DFT results

| Formula | Symmetry | System | measured | Method | Incompressibility [GPa] |
|---|---|---|---|---|---|
| Mn | Fm3̄m | - | Mn (cubic, I-43m): bulk modulus 125 GPa (293 K, adiabatic) | DFT (PBE) | 283 |
| CaZn₂PSb | P3m1 | - | - | PET-MAD-S 1.6 (machine-learned potential) | 57 |
| Ga2AlNP2 | Imm2 | - | - | DFT (PBE) | 99 |
| MnAuNiIn intermetallic | P4̄3m | - | - | PET-OMat-S (machine-learned potential) | 108 |
| MgLi intermetallic | Pm3̄m | on the lattice of MgAg | - | MACE-MPA-0 (machine-learned potential) | 31 |
| Pb₂MgSSe₂ | Immm | - | - | MACE-MPA-0 (machine-learned potential) | 48 |
| Sc5InN6 | C2/m | - | - | PET-MAD-S 1.6+D3(BJ) (machine-learned potential) | 199 |
| CoAl₂ intermetallic | Cmmm | - | - | DFT (PBE) | 148 |
| Sc₂BiAlO₆ (scandium bismuth aluminum oxide) | R3 | - | - | MACE-MPA-0 (machine-learned potential) | 155 |
| cubic PbHfO₃ | - | - | PbHfO3 (orthorhombic perovskite, Pbam): bulk modulus 142 GPa | DFT (PBEsol) | 186 |
| ScNbPb4 | I422 | - | - | PET-OMat-S (machine-learned potential) | 56 |
| ZnHfO₃ (zinc hafnium oxide) | R3c | - | - | SevenNet-l3i5 (machine-learned potential) | 147 |
| NaLiY₂S₄ (sodium lithium yttrium sulfide) | Cm | - | - | SevenNet-l3i5 (machine-learned potential) | 46 |
| Ta₂V₂CN₃ | P6̄m2 | - | - | PET-OMAD-S (machine-learned potential) | 314 |
| Cd₆S₃SeTe₂ | P3m1 | - | - | PET-MAD-S 1.6 (machine-learned potential) | 49 |
| half-Heusler YPdBi | - | - | - | BLYP | 72 |